First-principles data

rutile germanium dioxide (001) (P4_2/mnm, no. 136), 4.3 Å thick film
functional: revTPSS
remark: doubtful: it includes the strain energy of another functional's geometry
surface energy γ: 2.35 J/m2